Calculated properties

When Br8 Cu1 Sb1 Sn2 [P4mm] is calculated with rev-vdW-DF2, the heat of formation is -0.63 eV atom⁻¹.